Computed values

BN in F-43m, No. 216, point defect Zn_{i}, charge +2 by PBEsol (partly with r²SCAN force constants) + T-matrix (remark: not checked against measurements; the defect's scattering is probably a little low; a charged defect's resonance can depend on the cell's size; from a small supercell, whose images affect the defect strongly) → lowest resonant phonon-scattering frequency (sharp or broad, from the scattering phase shifts) 4.8 THz
HCOOH on F/Rh(111) at an F precoverage of 9.9 atoms/nm², 1.01 nm² cell by optB88-vdW//rev-vdW-DF2 (remark: the same calculation in rev-vdW-DF2 missed its lab check on clean surfaces) → adsorption energy (negative if bound) -1.51 eV
lanthanum-doped ZrO2 in the polar Pca2_1 phase, La on 6.25% of cation sites with compensating V_O on 1.56% of O sites, clamped to the polar phase's (001) plane at 0% biaxial strain, in its own lowest orientation, one quasi-random Zr30La2O63 cell by LDA (remark: not checked against measurements) → energy relative to the polar Pca21 film 0.0 meV per formula unit
ordered Hf0.5Zr0.5O2 in Pc, No. 7, point defect S_{O}, on the O site with 2 Hf + 2 Zr neighbours at a mean 2.19 Å, net spin 1 μB at charge +5 and 0 μB at charge +4, in a metastable form at charge +5 by r²SCAN (remark: it has rearranged away from the named sites; one charge is never the lowest (negative U); an unsure charge correction; one charge would lose its carrier to a band; a lower structure may be missing; from an extrapolated curve; such values missed their lab check) → relaxation energy (charge +5, from the geometry of charge +4) 0.62 eV, Huang Rhys factor (charge +5, from the geometry of charge +4) 16
the reaction CH3CHCH2* → CH2CHCH2* + H* on Ir(100) by harmonic transition-state theory on rev-vdW-DF2 (remark: this method missed its lab check on barriers) → log10 of the forward rate constant in s⁻¹ (200 °C) 10.3, log10 of the forward rate constant in s⁻¹ (300 °C) 10.6, log10 of the forward rate constant in s⁻¹ (400 °C) 10.9, log10 of the backward rate constant in s⁻¹ (300 °C, per site at unit coverages) 5.3, log10 of the reaction probability per collision from the gas (300 °C) 0.0
β-Si3N4 in P63/m, No. 176, Hf_{Si}-C_{Si}, net spin 0 μB at charge 0 and 1 μB at charge -1 by HISS (remark: such values missed their lab check) → relaxation energy (charge 0, from the geometry of charge -1) 1.09 eV, Huang Rhys factor (charge 0, from the geometry of charge -1) 18, effective phonon energy (charge 0, along the 0/-1 configuration coordinate) 54 meV, relaxation energy (charge -1, from the geometry of charge 0) 0.85 eV, Huang Rhys factor (charge -1, from the geometry of charge 0) 15, effective phonon energy (charge -1, along the 0/-1 configuration coordinate) 48 meV
an adatom of Si on free-standing monolayer InSe by r²SCAN+rVV10 (remark: a further charge may be stable) → most stable charge with Fermi level in mid gap 1 e
amorphous indium gallium zinc oxide with an atomic ratio of In:Ga:Zn = 2:3:1, O atom (bonded to 1 In and 2 Ga; 3.18 Å from the defect) at an O vacancy holding one H (charge -1; as H on metal; the missing O was bonded to 2 In, 1 Ga and 1 Zn; nearest metals In at 2.1 Å, Zn at 2.1 Å, Ga at 2.3 Å, In at 2.9 Å and Ga at 3.4 Å) by LAK on r²SCAN geometries (remark: such values missed their lab check; a learned potential made the glass; it may ionize in a larger cell; metals trap two of the electrons, and in HSE06 such forms are almost never as stable as charge +1) → quadrupole coupling C_Q of ¹⁷O 5.44 MHz
near-interface C dangling bond backed by three Si, Al2O3 on 4H-SiC(0001), 0.9 Å into the 4H-SiC from interface 2, the C face, (000-1), of 4H-SiC against Al2O3, total charge +1, reaction: C-H → bare C + H in a nearby bond by HISS (remark: one path at one site in one model; the bonds that change differ from those named; the same calculation in HSE06 missed its lab check) → reverse barrier 3.01 eV
wurtzite AlN in P63mc, No. 186, V_{Al}-C_{N}, net spin 0 μB at charge 0 and 1 μB at charge -1, in a metastable form at charge -1 by HSE06 (remark: it has rearranged away from the named sites; one charge is never the lowest (negative U); the same atoms are lower as another defect) → mass-weighted displacement ΔQ between the charge states (0/-1) 1.11 amu^½ Å, largest displacement of an atom between the charge states (0/-1) 0.09 Å
TaSi2 in P6222, No. 180, vacancy-mediated migration of calcium, on Si's site, paired with a vacancy of Si, rich limits set by the pure elements or spontaneous vacancies, ignoring other compounds by r²SCAN (remark: this method missed its lab check; diffusion in real samples may be far faster) → activation energy of diffusion with equilibrium vacancies (Ta-rich) 1.90 eV, activation energy of diffusion with equilibrium vacancies (Si-rich) 2.59 eV
amorphous indium gallium zinc oxide with an atomic ratio of In:Ga:Zn = 3:1:1, O atom (neighbours Zn at 1.85 Å (which has 4 O), Zn at 1.95 Å (4 O), In at 2.15 Å (5 O); 2.55 Å from the defect) at interstitial H (charge -1; as H on metal; nearest metals Zn at 1.6 Å, In at 1.9 Å, In at 2.3 Å, Zn at 3.0 Å and Zn at 3.5 Å) by LAK on r²SCAN geometries (remark: such values missed their lab check; a learned potential made the glass; usually not the lowest form at this charge) → quadrupole coupling C_Q of ¹⁷O 4.31 MHz, field-gradient asymmetry η 0.35